DFT results

dissociation of adsorbed AlH2 into AlH* and H* on Al-terminated Ni2Al3(10-11) by rev-vdW-DF2 → Al–H distance in the transition state, breaking bond 3.00 Å, ν‡ (magnitude of the imaginary frequency, fixed slab) 263 1/cm, ZPE(TS) − ZPE(reactant state) -0.07 eV
reaction AlH(N(CH3)3)* → Al(N(CH3)3)* + H* on Al/Cu-terminated θ-CuAl2(101) by rev-vdW-DF2 → Al–H distance in the transition state, breaking bond 2.13 Å, ν‡ (magnitude of the imaginary frequency, fixed slab) 32 1/cm, net atomic Bader charges summed over the adsorbate in the transition state 0.19 e, ZPE(TS) − ZPE(reactant state) -0.06 eV